Simulation summary

## orthorhombic BiTl (#51)
r2SCAN+rVV10 results
total magnetic moment per atom: 0.0 μB per atom

## orthorhombic AlHg2CuTe4 (#17)
hybrid DFT (HSE06) results
theoretical E_gap: 0.8 eV

## ε-VO5P (#9)
DFT (r2SCAN) results
electronic dielectric constant: 4.25
lowest zone-centre optical mode frequency: 107 1/cm
frequency of the highest optical mode at the Γ point (LO–TO splitting included): 1202 1/cm
average frequency of the IR-active modes: 347 1/cm

## orthorhombic Ir4Si3As (#36)
r2SCAN, from the Fermi surface results
⟨ωp⟩: 3.34 eV